With DFT-r2SCAN, we obtain for triclinic SrAgAuSiTe3Se (P1, #1) a theoretical minimum vertical band gap of 0.467 eV.